Calculated properties

Q: What does DFT-r2SCAN give for (111) cleavage through a layer of substitutional Y on Ir sites in cubic iridium [Fm-3m] (3.91 Y per nm² or 1 per 4 primitive cells of the plane, neutral cell, cut between atomic planes 2.22 Å apart) (remark: not checked against measurements)?
A: The change in the rigid work of separation per Y atom (from the pure crystal's) is -0.64 eV, the peak traction (in rigid separation) is 36.4 GPa and the relative change in the peak traction (from the pure crystal's) is -14.2 %.